Computed values

Compound; Symmetry; System; Theory; Remark; Result
B2NP; P3m1; +1% uniaxial strain along [1-100], other dimensions held; MACE-MPA-0 (machine-learned potential); without LO-TO splitting; highest-frequency Γ mode without LO–TO splitting 725 1/cm
C6Mo3TaW2; No. 156; biaxially strained by +0.75% in the (0001) plane; r²SCAN; -; "DOS within ~0.4 eV of EF 0.272 states/eV per atom; strain-induced change in total energy 2.957 meV/atom; avg. in-plane stress (+ = tension) 5.897 GPa"